Computed values

1. AuCuSn$_{2}$ (11-20) (P-3m1, no. 164), 6.3 Å film: SevenNet-0 (machine-learned potential) surface energy σ 0.49 J/m^2
2. NbMoSi4 (Cmmm), (100) surface, 6.9 Å film: PBEsol (remark: doubtful: it includes the strain energy of another functional's geometry) surface energy σ 2.31 J/m^2
3. lithium-intercalated graphite (C$_{6}$Li), (10-10) face, 11.2 Å film: r2SCAN surface energy σ 4.00 J/m^2
4. MgO (110), 18.0 Å film: SevenNet-l3i5+D3(BJ) (machine-learned potential) surface energy σ 2.60 J/m^2 [lab value: MgO (Fm-3m): surface energy 1.2 J/m² (experimental)]
5. AlTiW (001) (Fmm2, no. 42), 7.0 Å film: PBEsol surface energy σ 2.34 J/m^2
6. ordered Cd$_{0.5}$Zn$_{0.5}$O (010) (Cm, no. 8), 3.4 Å film: MACE-MPA-0+D3(BJ) (machine-learned potential) surface energy σ 0.86 J/m^2
7. antifluorite GeMg$_{2}$ (111), 14.8 Å film: PW91 (remark: doubtful: it includes the strain energy of another functional's geometry) surface energy σ 0.57 J/m^2
8. Mn$_{3}$Si (110) (Fm-3m, no. 225), 7.9 Å film: r2SCAN (remark: doubtful: it includes the strain energy of another functional's geometry) surface energy σ 2.43 J/m^2
9. Hf$_{2}$Nb$_{3}$ (010) (Fmmm, no. 69), 9.8 Å film: PBE surface energy σ 1.69 J/m^2
10. hcp Y (10-10) (P6$_{3}$/mmc, no. 194), 15.6 Å film: LDA (remark: doubtful: it includes the strain energy of another functional's geometry) surface energy σ 1.11 J/m^2
11. Al$_{2}$CoIr (110) (Fm-3m, no. 225), 8.3 Å film: PBEsol surface energy σ 2.25 J/m^2
12. CeHfN2(110) slab (P4/mmm), d_slab = 9.5 Å: MACE-MPA-0 (machine-learned potential) surface energy σ 0.76 J/m^2
13. GaP (0001) (R-3m, no. 166), 19.3 Å film: WC (remark: doubtful: it includes the strain energy of another functional's geometry) surface energy σ 1.55 J/m^2 [lab value: GaP (F-43m): surface energy 1.5 J/m² (single crystal, (110) face, indentation bend fracture)]
14. CaBi2 (Cmcm), (001) surface, 11.3 Å film: PBEsol surface energy σ 0.64 J/m^2
15. AlCu (Pmmn), (001) surface, 20.7 Å film: PET-OMat-S (machine-learned potential) surface energy σ 1.29 J/m^2
16. rutile O$_{2}$Ti (100) (P4$_{2}$/mnm, no. 136), 4.6 Å film: rSCAN (remark: doubtful: it includes the strain energy of another functional's geometry) surface energy σ 0.92 J/m^2 [lab value: O2Ti (rutile, P42/mnm): mean surface energy 2.2 J/m² (calorimetry)]